Calculated properties

As₂Te₂S [R3̄m] by the study of doping limits (r2SCAN+rVV10, against HSE06's band edges) -> E_CBM − E_pin for n-type doping 0.45 eV, Fermi-level limit for hole doping, measured upward from the top of the valence band 0.18 eV, doping limit (lesser of n-type and p-type) 0.18 eV
GaZn₂CuTe₄ [I4̄2m] by the study of doping limits (r2SCAN, against HSE06's band edges) -> E_CBM − E_pin for n-type doping 0.82 eV, Fermi-level limit for hole doping, measured upward from the top of the valence band 0.08 eV, larger of the n-type and p-type doping limits 0.82 eV
rock salt SnTe by the study of doping limits (r2SCAN+rVV10, against HSE06's band edges) -> E_CBM − E_pin for n-type doping 0.33 eV
Lu₂GeO₅ [C2/c] by the study of doping limits (r2SCAN, against HSE06's band edges) -> E_CBM − E_pin for n-type doping 1.06 eV